DFT results

amorphous gallium-zinc oxide (1:1 Ga:Zn), Ga atom (neighbours O at 1.78, 1.82 and 1.85 Å; H at 1.66 Å; nearest metal Zn at 2.75 Å; 1.66 Å from the defect) at an O vacancy holding one H (charge +1; as H on metal; the missing O was bonded to 2 Ga and 1 Zn; nearest metals Ga at 1.8 Å, Ga at 1.9 Å, Zn at 2.6 Å, Zn at 2.9 Å and Ga at 3.3 Å) by LAK ΔSCF on r2SCAN geometries (remark: not checked against measurements; a learned potential made the glass; without the cell's charged background, about 0.2 eV higher per unit of positive charge) → Ga 2p core-level binding energy shift relative to the Ga average in the defect-free film -0.18 eV
hydroxylated m-ZrO2(-111) at a bridging OH coverage of 4.5 nm⁻², C atom (bonded to 3 H and C) of intact adsorbed EtCOOH, θ = 0.75 nm⁻² by r2SCAN ΔSCF on r2SCAN+rVV10 geometries (remark: not checked against measurements; at best metastable, as a reacted form is lower; a bond of the surface opens) → ΔEB(C 1s) vs. CH3CH2COOH(g) (C atom bonded to 3 H atoms and to C) -1.03 eV, initial-state part of the C 1s shift (relative to C bonded to 3 H and C in gaseous EtCOOH) 0.04 eV, final-state (screening) part of the C 1s shift (relative to C bonded to 3 H and C in gaseous EtCOOH) -1.07 eV
rock salt Al0.67Sc0.33N with Si on 2.08% of the cation sites and C on 2.08% of the anion sites, stress-free, one quasi-random Al31Sc16SiCN47 cell by HSE06 on r2SCAN+rVV10 geometries (remark: this method missed its lab check) → theoretical electronic band gap (counting any defect levels) 2.43 eV
O vacancy complexed with added hydrogen near the interface of a HfO2 film with its Si(001) substrate, 2.7 Å deep in a-HfO2 from interface 1 (top (001) surface of Si) by HISS (remark: one site in one model; a nearby site is lower; a lower state of another sort isn't counted; not checked against measurements) → detachment energy of hydrogen as a free atom, with the charge state staying at +1 3.67 eV